Computed values

[HSEsol] ZrSe2I2, 2D form: electron affinity = 4.29 eV
[HISS] ordered HfS1.5Se0.5 in No. 11, 2D form, 1 layer: calculated smallest direct gap = 2.139 eV
[HSE06] PtCuGa4 in P4/mmm, (101) surface, 13.5 Å film: calculated band gap = 0.00 eV
[HSE06] CuPd8, slab cut parallel to the (110) plane, about 12 Å thick ({100} on the underlying cubic axes), with Pt for the outermost Pd: work function = 5.79 eV